We ran PBEsol+DMFT on tetragonal Au2CdNb (P4/mmm) and found that its largest lasting moment of a d shell in the paramagnet is 0.173 μB, its largest instantaneous moment of a d shell is 1.778 μB and its mass enhancement of the quasiparticles is 1.105.